When a neutral Co-on-Si antisite in Co2NiRuSi8 (Fmmm) (24-atom cell) is calculated with DFT (PBEsol), the mean outward displacement of first-shell atoms from the defect site is -0.013 angstrom and the max. displacement of host atoms is 0.115 angstrom.